Calculations on cubic LiMgCuSn in F-43m with r²SCAN yield a volume of 17.3 Å^3/atom.
Calculations on cubic Zr<sub>6</sub>Al<sub>2</sub>N in Fm-3m with r²SCAN (remark: the magnetic order is undecided) yield a maximum atomic magnetic moment μ<sub>max</sub> of 0.05 Bohr magnetons, a μ<sub>0M</sub> of 0.06 T, a modulus of the electron spin polarization P(E<sub>F</sub>) of 49 % and a magnetic energy difference ΔE = E<sub>other</sub> − E<sub>FM</sub> (lowest-energy other order) of 1 meV per magnetic atom.
Calculations on cubic CaPtBi in F-43m with r²SCAN yield a volume of 25.7 Å^3/atom.
Calculations on tetragonal KMg<sub>2</sub>Bi<sub>2</sub> in I4/mmm with r2SCAN+rVV10 yield a theoretical density of 5.29 g/cc, a formation energy with respect to competing phases of 44 meV per atom, an atomization energy per atom of 2.37 eV atom⁻¹ and a DOS at E<sub>F</sub> of 0.57 per eV per atom.
Calculations on orthorhombic MgSb in Pbca (carriers: electrons) with PBEsol, with HSE06's band energies yield a best-axis electron mobility from a full-matrix-element calculation of 170 cm²/Vs, a weighted electron mobility μ(m*<sub>DOS</sub>/m<sub>e</sub>)^(3/2) of 210 cm²/Vs, an electron transport relaxation time τ<sub>e</sub> of 26 fs, a magnitude of the thermoelectric power α for electron doping of 10¹⁸ cm⁻³ within that model of 490 uV/K, an acoustic-phonon resistivity share ρ<sub>ac</sub>/ρ for electrons (nearest 5%) of 5 % and an n-type density-of-states effective mass from HSE06 bands of 1.35 mₑ.
Calculations on the (312) surface plane of tetragonal InAlTe<sub>2</sub> in I-42d with r2SCAN+rVV10 yield a surface formation energy of 0.36 J/m^2.
Calculations on the (001) surface plane of monoclinic CdZnAs<sub>4</sub> in Pc with r2SCAN+rVV10 yield a surface formation energy of 0.52 J/m^2.
Calculations on triclinic Pb<sub>6</sub>Bi<sub>4</sub>SnTe<sub>11</sub>Se<sub>2</sub> in P-1 (temperature: 600, bands: hse06) with Boltzmann transport at a constant relaxation time (r2SCAN's bands fitted to HSE06's, with spin-orbit coupling) yield an undoped Seebeck coefficient at 600 K of -243 uV/K.